When a nickel substitutional on silicon (NiSi) in ZnSiO₃ (Ibam) (1 in 8) is calculated with DFT-PBEsol, the ΔE_sub is 8.91 eV.
We ran DFT-HSE06 on ZrBaGeO₅ (C2/c) and found that its calculated max. energy gap near E_F is 5.343 eV and its calculated energy gap between occupied and unoccupied states is 5.343 eV.
When a neutral gallium monovacancy (VGa) in Ga₂RhSc₃ (P4/mmm) (24-atom cell, from the pure elements) is calculated with r²SCAN+SOC (remark: doubtful: it includes the strain energy of another functional's geometry), the formation energy E_f is 1.37 eV.
When the NiSbS(001) surface (P2₁3) (11.7 Å film) is calculated with DFT-r2SCAN, the E_surf is 0.51 J m-2.
When the (11-20) surface of RbPdF6 (R-3m) (3.9 Å film) is calculated with vdW-DF3-opt1, the electronic DOS in a window of about ±0.2 eV centered on the Fermi energy is 1.738 states/eV per atom.
When a copper substitutional on magnesium (CuMg) in Fe₂Mg (Fd3̄m) (1 in 8) is calculated with DFT-PBEsol, the lattice constant a is 6.734 Å, the mean distance between the dopant and its 16 nearest neighbours is 2.794 Å and the volumetric strain based on volume per atom is -1.071 %.
We ran MS-B86bl on the CrAg₂O₂(101̄0) surface (P3̄m1) (10.1 Å film) (remark: doubtful: it includes the strain energy of another functional's geometry) and found that its E_surf is 0.93 J m-2.
When a selenium substitutional on fluorine (SeF) in K₃H₂F (Immm) (1 in 5) is calculated with DFT-HSE06, the calculated max. energy gap near E_F is 3.526 eV, the calculated energy gap between occupied and unoccupied states is 1.138 eV and the net spin magnetisation per cell is 1 μB.
We ran DFT-HSE06 on the Fe₂Si(112̄0) surface (P3̄m1) (3.9 Å film) (remark: doubtful: it includes the strain energy of another functional's geometry) and found that its E_surf is 1.07 J m-2.
We ran MS-PBEl on a gallium substitutional on germanium (GaGe) in Ni₅GeSi (P4/mmm) (1 in 4) (remark: doubtful: it includes the strain energy of another functional's geometry) and found that its ΔE_sub is 0.11 eV.
When BaSiGe (P2/c) is calculated with DFT-r2SCAN, the enthalpy of formation is -0.50 eV/atom.
We ran HSE06+D3(BJ) on NbMn2S6 (C2/m) and found that its maximum spin magnetic moment on a single atom is 3.469 μB.
We ran PBEsol+D3 on a sheet of LiCN4H2O (P-1) (1 layer) and found that its m_e* is 4.12 mₑ.
We ran DFT-PBEsol on AgBSe₂ (I4̄2d) (remark: doubtful) and found that its hole effective mass (harmonic mean over directions) is 0.324 mₑ.
When Cu7PtAu (Imm2) is calculated with EAM (force field), the compression modulus is 101 GPa.
We ran DFT-HSE06 on a (110) slab of In₅AgMg₄ (about 9 Å thick, with Ga for the outermost In) and found that its work function φ is 3.91 eV.